[r2SCAN+U] monoclinic CrAuPt2O6 [C2/m, #12]: calculated band gap = 1.82 eV
[HSE06+D3] monoclinic SiAsS [P2/m, #10]: calculated band gap = 1.41 eV
[HSE06] trigonal Nb2LiKO4 [P-3m1, #164]: calculated band gap = 2.30 eV
[HSE06+D3] monoclinic InO2H2F [P21, #4]: calculated band gap = 4.46 eV
[HSE06] K2CuGaAs2 [P42/m]: calculated band gap = 1.66 eV
[HSEsol] monoclinic PdCd7Ag16Si8Se24S8 [Cm, #8]: calculated band gap = 0.93 eV
[r²SCAN] Ni6Ir15Cu2Au4 [C2/m]: calculated band gap = 0.00 eV
[HSE06] tetragonal V6Hf2O19 [I4/m, #87]: calculated band gap = 2.99 eV
[HSE06] monoclinic Sr4Ba2C9 [C2/m, #12]: calculated band gap = 1.00 eV
[HSE06] monoclinic HfMgNa2Te4 [P2/m, #10]: calculated band gap = 0.89 eV
[r²SCAN] NaRhSi [P4/nmm]: calculated band gap = 0.00 eV
[HSE06] Al2S3 [C2/m]: calculated band gap = 2.65 eV [experiment: Al2S3 (α, P61): band gap = 4.1 eV (300 K)]
[r²SCAN] HgTi11Ge11WO48 [Amm2]: calculated band gap = 1.34 eV
[HSE06] orthorhombic BaTe2O6 [Cmcm, #63]: calculated band gap = 3.33 eV
[r2SCANh] Y7Al16NbN24 [Pm]: calculated band gap = 1.33 eV
[HSE06] tetragonal Cd8Hg22CuGdS32 [P-42m, #111]: calculated band gap = 0.74 eV
[r²SCAN] orthorhombic AlZr2Si [Amm2, #38]: calculated band gap = 0.00 eV
[HSE06] cubic Al4Ga6Zn3Ge3P16 [P-43n, #218]: calculated band gap = 2.16 eV
[r²SCAN] trigonal Tl6Ti2Hf7 [P-3c1, #165]: calculated band gap = 0.00 eV
[r2SCAN+U] Y11PdW12O48 [Pm]: calculated band gap = 1.07 eV
[r²SCAN] La10Os7Ir3Si10 [P-4m2]: calculated band gap = 0.00 eV
[HSE06] rhombohedral Ga8SbAs7 [R3m, #160]: calculated band gap = 0.40 eV
[HSE06] monoclinic Zr16Pb15TeO48 [Cm, #8]: calculated band gap = 2.32 eV
[r²SCAN] trigonal IrNi8Co3Sb12 [P-31m, #162]: calculated band gap = 0.00 eV